Simulation summary

P at the Ru(0001)/N-terminated wurtzite AlN(000-1) coincidence interface, one solute atom per 0.76 nm², matched at 4:3 surface cells, rotated by 30°, AlN strained by 0.5% and 0.5%
functional: r2SCAN
remark: not checked against measurements; an idealized interface, with no sites tried inside the AlN
min E_seg vs. substitutional solute in bulk Ru (E_seg < 0: segregation favored): -1.78 eV

Ta at the Ru(0001)/bilayer graphene coincidence interface, one solute atom per 0.82 nm², matched at 13:16 surface cells, rotated by 13.9°, graphene strained by -1% and -1%
functional: r2SCAN+rVV10
remark: not checked against measurements; an idealized interface, with no sites tried inside the graphene
min E_seg vs. substitutional solute in bulk Ru (E_seg < 0: segregation favored): -0.50 eV

interfacial F in the Ru(0001)/N-TiN(111) coincidence interface (N-terminated TiN), one solute atom per 1.01 nm², matched at 16:13 surface cells, rotated by 13.9°, TiN strained by 0.3% and 0.3%
functional: RPBE
remark: not checked against measurements; an idealized interface, with no sites tried inside the TiN
min E_seg vs. substitutional solute in bulk Ru (E_seg < 0: segregation favored): -2.27 eV

hcp Ru (11-24)[1-100] symmetric tilt grain boundary containing Ni, substituting on the most compressed Ru site, one solute atom per 0.65 nm²
functional: r2SCAN
remark: this method missed its lab check
segregation energy relative to a substitutional site in bulk Ru (negative = favorable segregation): -0.17 eV